Simulation summary

Calculations on a sheet of TaPtS3Te with revPBE (remark: doubtful) yield a work function of 4.9 eV.

Calculations on a P substitutional on Sn in SnGe4Si in P3m1, no. 156 (1-in-4 replacement) with PBEsol yield a cell parameter a of 4.064 Å, a lattice constant c of 9.934 Å, a mean dopant-site bond length (CN = 4) of 2.420 Å and a relative change in volume per atom of -2.337 %.